Calculated properties

Within PBEsol ΔSCF on HSE06 geometries, a Si atom (bonded to 3 O at 1.60 to 1.61 Å and 1 Cl at 2.02 Å; bonded to the added Cl; 3.8 Å into the amorphous SiO2 from the interface) at an O dangling bond (backed by one Si) with Cl in place of the O (charge 0; 4.0 Å into the amorphous SiO2 from the interface) in a stack of SiO$_{2}$ on (001) silicon (remark: atoms' shifts narrowly missed their lab check; one small model of the interface; the frozen core made Si's shifts 12% too large in test molecules) is found to have a Si 2p binding energy shift with respect to the same atom without the defect of 0.35 eV, a Si 2p chemical shift due to initial-state effects, relative to the same atom in the defect-free system of 0.59 eV and a final-state component of the Si 2p CLS vs. the same atom in the defect-free cell of -0.24 eV.
Within r2SCAN ΔSCF on HSE06 geometries, a Si atom (bonded to 3 O at 1.62 to 1.65 Å; 1.4 Å from the defect's centre; 4.6 Å into the amorphous SiO2 from the interface at the C face (000-1) of 4H-SiC) at an O vacancy (charge 0; 3.8 Å into the amorphous SiO2 from the interface at the C face (000-1) of 4H-SiC) in a stack of SiO$_{2}$/4H-SiC (polar faces) (remark: atoms' shifts narrowly missed their lab check; one small model of the interface; the frozen core made Si's shifts 12% too large in test molecules; includes this model's interface dipole) is found to have a Si 2p core-level shift (CLS) referenced to the average binding energy inside the 4H-SiC with the defect absent of 2.05 eV.
B on Si's site next to interstitial Li in diamond cubic Si (Fd-3m) (charge 0, atom: Si with 1 B at 2.13 Å, 3 Si at 2.37 to 2.44 Å and 1 Li at 2.55 Å, 2.1 Å from the defect) was studied in PBEsol ΔSCF on r2SCAN geometries (remark: such values missed their lab check; one k-point can split like atoms by about 0.3 eV; the frozen core may make Si's shifts 10 to 20% too large), where its Si 2p core-electron binding energy shift (ΔCEBE) relative to the pristine lattice equals 0.12 eV.